Computed values

According to DFT-PBEsol, SrY₂O₂ in I4/mmm has a formation enthalpy of -2.36 eV atom⁻¹.

According to r2SCAN+rVV10, Ag2InBS4 in I-4 has a formation enthalpy of -0.45 eV atom⁻¹.